Computed values

Calculations on SrCaPd2P2 (space group Pmm2, No. 25) with PBEsol yield a B0 of 85 GPa. With PBEsol, we obtain for TiNb2Ga4 (space group I4/mmm, No. 139) a B0 of 141 GPa. With SevenNet-0+D3(BJ) (machine-learned potential), we obtain for ordered Hf0.5Ti0.5B2 (space group I-4m2, No. 119) a B0 of 270 GPa. With PET-MAD-S 1.6+D3(BJ) (machine-learned potential), we obtain for Na2Li2PbSb2 (space group R-3m, No. 166) a B0 of 30 GPa. With r2SCAN, we obtain for LaAg8Te6 (space group R-3) a B0 of 25 GPa. With PBEsol, we obtain for TaW3Mo2 (space group P4/mmm, No. 123) a B0 of 289 GPa. With PBEsol, we obtain for TiTa2NbC4 (space group P4/mmm, No. 123) a B0 of 321 GPa. Calculations on GeGaSbSe (space group P3m1) with LDA (remark: doubtful: it relaxed to a cell whose proportions differ from the given one's by over 8%) yield a B0 of 34 GPa.